Computed values

## In2O3 (Ia-3) doped on In sites at an atomic ratio Ce/(Ce + In) = 6.25% (1.9×10²¹ cm⁻³), q = 0 dopants repeated periodically, site bonded to 6 O, r2SCAN lattice constants of the undoped host, site point group 2
r2SCAN results
remark: not checked against measurements; another form is close in energy, and other methods may prefer it; dopant states pin the Fermi level, so the carrier count is an estimate
change from spin-orbit coupling in the Fermi level's depth in the band (undoped host with as many electrons in rigid bands): -0.001 eV

## F-43m GaP host with selenium incorporated at 1.56% of the phosphorus lattice positions (3.9×10²⁰ cm⁻³), periodic neutral impurities, r2SCAN lattice of the undoped host
r2SCAN results
remark: not checked against measurements
change from spin-orbit coupling in the Fermi level's depth in the band (undoped host with as many electrons in rigid bands): 0.000 eV

## In2O3 in the Ia-3 structure with 1.56% substitution of In by Si (4.8×10²⁰ cm⁻³), q = 0 dopants repeated periodically, site bonded to 6 O, r2SCAN lattice constants of the undoped host, site point group -3
r2SCAN results
remark: not checked against measurements; another form is close in energy, and other methods may prefer it
change from spin-orbit coupling in the Fermi level's depth in the band (undoped host with as many electrons in rigid bands): -0.001 eV

## F-43m phase of GaSb with Zn-for-Ga substitution at 6.25% of the Ga positions (doping level 1.1×10²¹ cm⁻³), neutral dopant superlattice, r2SCAN+rVV10 cell parameters of the undoped host
r2SCAN results
remark: not checked against measurements
change from spin-orbit coupling in the Fermi level's depth in the band (undoped host with as many holes in rigid bands): 0.197 eV

## carbon-doped GaAlAs2 (P-4m2) containing 3.4×10²⁰ cm⁻³ of substitutional C_As (1.56% of that sublattice), periodically doped ordered alloy, neutral impurities, r2SCAN cell parameters from before doping
r2SCAN results
remark: not checked against measurements
change from spin-orbit coupling in the Fermi level's depth in the band (undoped host with as many holes in rigid bands): 0.074 eV

## 2H-stacked MoSe2 (P63/mmc) in which chlorine substitutes for 2.08% of the selenium atoms (impurity density 6.7×10²⁰ cm⁻³), bulk layered material, dopants in the neutral charge state, periodically repeated, pristine-host r2SCAN+rVV10 cell parameters, 3m point symmetry at the dopant site
r2SCAN on r2SCAN+rVV10 geometries results
remark: not checked against measurements; another form is close in energy, and other methods may prefer it
change from spin-orbit coupling in the Fermi level's depth in the band (undoped host with as many electrons in rigid bands): -0.001 eV

## Zn2SnO4 (P4122) with Al at 1.5×10²¹ cm⁻³ on 6.25% of Zn sites, q = 0 dopants repeated periodically, site bonded to 6 O, r2SCAN lattice constants of the undoped host, site point group 2
r2SCAN results
remark: not checked against measurements
change from spin-orbit coupling in the Fermi level's depth in the band (undoped host with as many electrons in rigid bands): 0.000 eV

## Br_Se-substituted γ-InSe (R3m) at an Br fraction of 3.12% on the Se site, 5.3×10²⁰ cm⁻³, bulk layered crystal, periodic array of neutral dopants, site beside 3 In (in its layer's upper half, along z), at the undoped r2SCAN+rVV10 lattice, site symmetry 3m
r2SCAN on r2SCAN+rVV10 geometries results
remark: not checked against measurements; another form is close in energy, and other methods may prefer it
change from spin-orbit coupling in the Fermi level's depth in the band (undoped host with as many electrons in rigid bands): -0.004 eV